DFT results

Mo2 Ni5 Rh1 in No. 38 by HSE06 => density of states N(E) averaged over approximately E$_{F}$ ± 0.2 eV 0.380 states/eV per atom
LiMgFeO3 in Imm2, -1.5% uniaxial strain along [001] by r²SCAN (remark: doubtful) => harmonic average of the effective mass of holes over crystal directions 1.465 m_0
SnGe2C4Si in Aem2 by GFN1-xTB (tight binding) => theoretical VBM–CBM gap 2.3 eV
K4 Pt2 Se1 Te3 in No. 8, +1.6% (100) biaxial strain by r²SCANh => theoretical minimum direct band gap 1.973 eV
Ag4 Cd1 Sc5 in No. 123 by r²SCAN => density of states N(E) averaged over approximately E$_{F}$ ± 0.2 eV 0.750 states/eV per atom
Ag1 Al2 Au1 S4 in No. 17 by PET-OMat-S+D3(BJ) (machine-learned potential) => formation energy -0.7 eV atom⁻¹
Fe3 Ru4 Si1 in No. 139 by HSE06 => formation energy -0.3 eV atom⁻¹
As2 Cs1 O8 Ta1 in No. 12, +1% biaxial (010) strain at constant perpendicular cell length by HSE06 (remark: doubtful) => harmonic average of the effective mass of holes over crystal directions 4.278 m_0